Calculated properties

Task: estimate the r2SCAN result for an O atom (bonded to 2 In, 1 Ga and 1 Zn at 1.94 to 2.32 Å) in a-InGaZnO₄ (low density, 4.75 g/cc) (melt-quench model no. 3, without defects) (remark: such values missed their lab check; a learned potential made the glass).
Answer: ¹⁷O quadrupole coupling constant (C_Q) 1.94 MHz and electric field gradient asymmetry parameter 0.42

Q: What does r2SCAN give for aluminum (Fm3̄m) (uniaxial tension along [100] superimposed on a constant hydrostatic tensile stress of 2 GPa, other stress components relaxed, stress and strain relative to the hydrostatic state) (remark: past the first instability in r2SCAN)?
A: The volume strain εV in tension at ε = 20% is 11.8 %, the volume strain εV in tension at ε = 22.5% is 13.8 %, the volume strain εV in tension at ε = 25% is 15.9 %, the volume strain εV in tension at ε = 27.5% is 17.9 %, the volume strain εV in tension at ε = 30% is 19.9 % and the volume strain εV in tension at ε = 32.5% is 21.9 %.